LAK on r²SCAN geometries gives a metal with a share of the trapped electrons at an O vacancy holding one H (charge -1; with two electrons trapped on metals) in amorphous In-Ga oxide (In:Ga = 1:2) (remark: such values missed their lab check, which had only other elements; a learned potential made the glass; some sites may ionize in a larger cell; some sites aren't minima in HSE06; some sites include a lasting rearrangement of the glass; most sites are probably less stable than at charge +1) an average absolute ¹¹⁵In quadrupole coupling constant C_Q over 28 sites occupied by In of 305 MHz, a min. absolute ¹¹⁵In QCC (C_Q, 28 In sites) of 136 MHz, an unsigned quadrupolar coupling C_Q of the ¹¹⁵In nucleus, greatest value among 28 sites where the species is In of 496 MHz, a 1σ variation over 28 In sites in the unsigned ¹¹⁵In NMR quadrupolar coupling C_Q of 96 MHz, an absolute value of C_Q(¹¹⁵In), averaged over the 5 sites with 3-fold oxygen coordination of 407 MHz and an absolute value of C_Q(¹¹⁵In), averaged over the 13 sites with 4-fold oxygen coordination of 286 MHz.